Computed values

RPBE//rev-vdW-DF2 predicts that the reaction RuF5* → RuF4* + F* on Ru(0001) precovered with 5.9 CH3 per nm² (1.02 nm² cell) has an activation energy from the adsorbed reactant of 0.62 eV, a transition-state level on the energy profile, with the gas-phase reactant as zero of -1.68 eV and a ΔE_a,app (covered − clean), with gas-phase reference states of 0.88 eV. r2SCAN+rVV10//rev-vdW-DF2 gives AlH(CH3)2* → AlH(CH3)* + CH3* over IrAl(110) terminated by Al and Ir, CH2CHCH2 precoverage 2.9 nm⁻² (slab cell with a surface area of 1.02 nm²) (remark: the same calculation in rev-vdW-DF2 missed its lab check on clean surfaces' barriers; the barrier may be far too high, as the path may not begin at the reactant's lowest pose) an activation energy from the adsorbed reactant of 1.35 eV, a transition-state level on the energy profile, with the gas-phase reactant as zero of -1.95 eV and a ΔE_a,app (covered − clean), with gas-phase reference states of 0.99 eV. r2SCAN+rVV10//rev-vdW-DF2 gives the reaction MoH2Cp2* → MoHCp2* + H* on Mo(321) precovered with 10.8 H per nm² (slab cell with a surface area of 1.67 nm²) (remark: the same calculation in rev-vdW-DF2 missed its lab check on clean surfaces' barriers; an adsorbate's ring lies on the surface, and has nearly left its metal) an activation energy from the adsorbed reactant of 0.05 eV. rev-vdW-DF2 gives the reaction Ni(tmeda)Cl2* → Ni(tmeda)Cl* + Cl* on Ni/Si-terminated NiSi(111) precovered with 2.6 H per nm² (1.54 nm² cell, tmeda: tetramethylethylenediamine) (remark: this method missed its lab check on clean surfaces' barriers; an adsorbed state may be short-lived) an activation energy from the adsorbed reactant of 0.16 eV. optB88-vdW//rev-vdW-DF2 predicts that the reaction Ta(CH3)3Cl2* → Ta(CH3)3Cl* + Cl* on Si-terminated TaSi2(10-12) precovered with 6.5 CH3 per nm² (slab cell with a surface area of 1.53 nm²) (remark: the same calculation in rev-vdW-DF2 missed its lab check on clean surfaces' barriers; the surface itself rearranges; the saddle has no imaginary mode on a rigid slab; the layer rearranges into a higher form than its reference, and a lower one may exist) has an activation energy from the adsorbed reactant of 1.96 eV. rev-vdW-DF2 predicts that CH3CNHCH* dissociation to CH3CNCH* + H* on the CoSi2(110) surface exposing both Co and Si (remark: this method missed its lab check) has an activation energy from the adsorbed reactant of 1.31 eV. rev-vdW-DF2 predicts that the reaction dmap* → CH3N(CH3)CH2C(CH3)O* + H* on Al/Ni-terminated NiAl(110) precovered with 2.4 dmap per nm² (1.64 nm² cell, dmap: 1-dimethylamino-2-propoxide) (remark: this method missed its lab check on clean surfaces' barriers; the layer rearranges into a higher form than its reference, and a lower one may exist; the layer has a lower arrangement that the search missed) has an activation energy from the adsorbed reactant of 1.00 eV. optB88-vdW//rev-vdW-DF2 predicts that the reaction CoCp(CO)2* → CoCp(CO)* + CO* on Co/Si-terminated CoSi(100) precovered with 6.4 Cl per nm² (slab cell with a surface area of 1.56 nm²) (remark: the same calculation in rev-vdW-DF2 missed its lab check on clean surfaces' barriers; the surface itself rearranges; the layer rearranges into a higher form than its reference, and a lower one may exist; the barrier may be too high, as the path starts above the reactants' lowest state) has an activation energy from the adsorbed reactant of 1.12 eV. optB88-vdW//rev-vdW-DF2 gives the reaction SiI2N(CH3)2* → N(CH3)2* + SiI2* on Si/Ti-terminated C54-TiSi2(131) (axes a < b < c) (remark: the same calculation in rev-vdW-DF2 missed its lab check; an adsorbate has partly split; further bonds break past the saddle) an activation energy from the adsorbed reactant of 0.65 eV. RPBE//rev-vdW-DF2 gives the elementary step RhF6* → RhF5* + F* on CH3-covered Rh(111) with 6.0 preadsorbed CH3 per nm² (slab cell with a surface area of 1.01 nm²) (remark: the search may have missed a lower arrangement of the layer) an activation energy from the adsorbed reactant of 0.93 eV and a ΔE_a,app (covered − clean), with gas-phase reference states of -0.01 eV. rev-vdW-DF2 gives CH2OH* → CH2* + OH* on the Al/Cu-terminated θ-CuAl2(101) surface (remark: this method missed its lab check) an activation energy from the adsorbed reactant of 0.65 eV. optB88-vdW//rev-vdW-DF2 gives the reaction AlCpI* → Al(Cp)* + I* on Al/Cu-terminated η2-CuAl(001) (axes b < c < a) (remark: the same calculation in rev-vdW-DF2 missed its lab check; an adsorbate has partly split) an activation energy from the adsorbed reactant of 0.26 eV. optB88-vdW//rev-vdW-DF2 predicts that formation of cyclo[CH2CH2CH2CH2CH2CH]* and H* from cyclo[CH2CH2CH2CH2CH2CH2]* on the RuAl(110) facet with Al/Ru termination (remark: the same calculation in rev-vdW-DF2 missed its lab check) has an activation energy from the adsorbed reactant of 0.80 eV and a transition-state level on the energy profile, with the gas-phase reactant as zero of -0.03 eV. optB88-vdW//rev-vdW-DF2 gives CH3CCHCCH2(ads) → CH3CCHCCH(ads) + H(ads) on Al-terminated Ni2Al3(10-11) (remark: the same calculation in rev-vdW-DF2 missed its lab check) an activation energy from the adsorbed reactant of 1.14 eV. optB88-vdW//rev-vdW-DF2 predicts that the elementary step *PF3 → *PF2 + *F on tetragonal-phase MoSi2(110) with mixed Mo/Si termination (remark: the same calculation in rev-vdW-DF2 missed its lab check) has an activation energy from the adsorbed reactant of 0.76 eV and a transition-state level on the energy profile, with the gas-phase reactant as zero of -0.97 eV. rev-vdW-DF2 predicts that the reaction Ti(NH2)Cp2* → Ti(NH2)(Cp)* + (Cp)* on N/Ti-terminated TiN(100) (remark: this method missed its lab check) has an activation energy from the adsorbed reactant of 0.19 eV.